First-principles data

GaSc3N4 in P-43m by DFT-PBEsol -> Voigt–Reuss–Hill shear modulus 45.61 GPa, Young's modulus (Voigt–Reuss–Hill average) 124.5 GPa, C11 186.2 GPa, C12 136.8 GPa, C44 68.73 GPa